At the DFT-r2SCAN level, Cu₂Hf₂O₅ (P2₁/c, #14) shows a total magnetic moment per atom of 0.00 μ_B/atom. At the DFT-r2SCAN level, chalcopyrite zinc germanium diphosphide (211) shows a γ_surf of 0.97 J/m². At the DFT-r2SCAN level, MnFeGe₂ (Cm, #8) shows a largest local moment of 3.15 Bohr magnetons, a saturation magnetic polarisation Js of 0.00 T, a magnitude of the spin polarisation P at the Fermi energy of 0.00 % and a magnetic energy difference ΔE = E_other − EFM (lowest-energy other order) of -20 meV per magnetic atom. According to DFT-HSE06, ordered Cs₀.₉₃₇₅Na₀.₀₆₂₅Au (Fm-3m, #225) has a calculated energy band gap of 0.64 eV. At the DFT-r2SCAN level, Hf₅B₂ (C2/m, #12) shows an atomic volume of 16.9 Å³ per atom. At the DFT-r2SCAN level, GaRuNbO₆ (P4₂nm, #102) shows a total magnetic moment per atom of 0.00 μ_B/atom. According to DFT-r2SCAN, A15 Nb₃In has an E_f of -0.05 eV/atom. At the r2SCAN+rVV10 level, Be₂AlPN₄ (Pmn2₁, #31) shows a D_calc of 3.28 g/cm3 and a cohesive energy Ec of 5.64 eV/atom. According to DFT-r2SCAN, Ga₆B (C2/m, #12) has a D_calc of 5.83 g/cm3, an energy above the convex hull of competing phases of 44 meV per atom, a cohesive energy Ec of 3.27 eV/atom and a density of states at the Fermi energy of 0.15 per eV per atom. At the DFT-r2SCAN level, Zr₆AlGe (Cm, #8) (remark: the magnetic order is undecided) shows a total magnetic moment per atom of 0.00 μ_B/atom. At the r2SCAN+rVV10 level, BiCd₂Mn₂InTe₄ (Imm2, #44) shows an E_f of -0.40 eV/atom. According to DFT-r2SCAN, TaGe (Cmcm, #63) has an E_f of -0.06 eV/atom. According to DFT-r2SCAN, InRuO4 (I41md) has a bulk elastic modulus of 198 GPa. According to r2SCAN+rVV10, elpasolite Cs₂KEuF₆ has an E_f of -3.44 eV/atom. At the DFT-r2SCAN level, chromium germanium carbide MAX phase (spin-unpolarized) shows a bulk elastic modulus of 218 GPa. When Cr2GeC (P63/mmc) is measured, the bulk modulus is 169 GPa (anvil cell compression). According to DFT-r2SCAN, Sc₂WN₄ (Fd-3m, #227) has a calculated energy band gap of 1.25 eV. According to DFT-r2SCAN, LuGaO (R-3, #148) has a calculated energy band gap of 0.00 eV. At the DFT-HSE06 level, triiron tetraoxide (R-3, #148) shows a calculated energy band gap of 2.40 eV. According to r2SCAN+rVV10, GeSb₂Se₆ (P-1, #2) (spin-unpolarized) has an atomic volume of 28.2 Å³ per atom. At the DFT-r2SCAN level, TiVAl₄ (P4/nmm, #129) shows a total magnetic moment per atom of 0.00 μ_B/atom. At the DFT-r2SCAN level, Ti₃CrSn₈ (C2, #5) shows a D_calc of 7.21 g/cm3, an energy above the convex hull of competing phases of 68 meV per atom, a cohesive energy Ec of 3.76 eV/atom and a density of states at the Fermi energy of 0.63 per eV per atom. According to DFT-HSE06, Cd₂PCl (P-4m2, #115) has a calculated Eg^dir of 2.11 eV and a calculated band gap in the presence of spin-orbit coupling of 1.95 eV. According to r2SCAN+U, VF3 (R-3c) has an E_f of -3.19 eV/atom. In the lab, it shows a formation enthalpy of -319 kcal/mol (298 K). According to DFT-r2SCAN, Zn₃Al₂SiO₈ (C2/m, #12) has an atomic volume of 9.6 Å³ per atom.